Computed values

Co2Mo2Nb3 in R-3m, #166; PET-OMat-S (machine-learned potential); lowest zone-centre optic mode frequency (negative when imaginary): 122.2 1/cm
HgSSeZn in P3m1, #156; PET-OMat-S (machine-learned potential); lowest zone-centre optic mode frequency (negative when imaginary): 36.97 1/cm
Co7Ti2 in Fmmm, #69; EAM (force field); lowest zone-centre optic mode frequency (negative when imaginary): 59.91 1/cm
Au7NiPd in P-31m, #162; EAM (force field); lowest zone-centre optic mode frequency (negative when imaginary): 28.91 1/cm
MgPb2Se4Zn in Pmmm, #47; MACE-MPA-0 (machine-learned potential); lowest zone-centre optic mode frequency (negative when imaginary): -91.74 1/cm
C7Si5 in Pm, #6; GFN1-xTB (tight binding); lowest zone-centre optic mode frequency (negative when imaginary): 148.4 1/cm
Ba2Na2SeTe2 in C2/m, #12; PET-OMat-S (machine-learned potential); lowest zone-centre optic mode frequency (negative when imaginary): 43.13 1/cm
CoCr2NiRh2 in Pm, #6; PET-OMat-S (machine-learned potential); lowest zone-centre optic mode frequency (negative when imaginary): 153.1 1/cm
Au2S2Sr in P-3m1, #164; GGA-PBEsol; lowest zone-centre optic mode frequency (negative when imaginary): 34.50 1/cm
RbCoO6Cl in P312; GGA-PBEsol; lowest zone-centre optic mode frequency (negative when imaginary): 68.35 1/cm
LaO2TeY in I4mm, #107; GGA-PBEsol; lowest zone-centre optic mode frequency (negative when imaginary): 73.88 1/cm; mean clamped-ion dielectric constant: 7.231; directionally averaged long-wavelength refractive index: 2.689; extraordinary minus ordinary refractive index: -0.308
KNa2Se4V in I-42m, #121; PET-OMat-S+D3(BJ) (machine-learned potential); lowest zone-centre optic mode frequency (negative when imaginary): 36.98 1/cm
BiO5Sc3Se in P2_1/m, #11; MACE-MPA-0 (machine-learned potential); lowest zone-centre optic mode frequency (negative when imaginary): 51.97 1/cm
Zn2HgSe3 in P1; PET-OMat-S (machine-learned potential); lowest zone-centre optic mode frequency (negative when imaginary): 25.87 1/cm
Fe2O4Zn in I4_1/amd, #141; MACE-MPA-0 (machine-learned potential) (remark: doubtful); lowest zone-centre optic mode frequency (negative when imaginary): 122.9 1/cm
antiperovskite InLa3O; r²SCAN; lowest zone-centre optic mode frequency (negative when imaginary): 87.17 1/cm